{"compound": "amorphous InGaZnO4", "system": "O atom (bonded to 2 Ga and 1 Zn; 3.58 Å from the defect) at an O vacancy holding one H (charge +1; as H on metal; the missing O was bonded to 1 In and 2 Ga; nearest metals Ga at 1.9 Å, Ga at 2.1 Å, In at 2.3 Å, Zn at 2.8 Å and Zn at 3.1 Å)", "method": "DFT-r2SCAN", "remark": "not checked against measurements; a learned potential made the glass; includes a lasting rearrangement of the glass; without the cell's charged background, about 0.2 eV higher per unit of positive charge; with the core hole its sign may differ", "initial-state contribution to the O 1s binding energy shift from the average over O atoms in the defect-free film [eV]": 0.27, "initial-state O 1s core-level shift (CLS) from the same atom's binding energy in the pristine structure [eV]": 0.06}